DFT results

Task: estimate the r²SCAN result for Au₅Zn in R32.
Answer: net spin moment 0.0 μ_B/atom

Task: estimate the the study of a defect (r2SCAN+rVV10, against HSE06's band edges) result for the Hᵢ defect in Zn₃BeTe₄ in Pmn2₁.
Answer: E_form (mid-gap Fermi level, growth conditions favoring the defect) 1.64 eV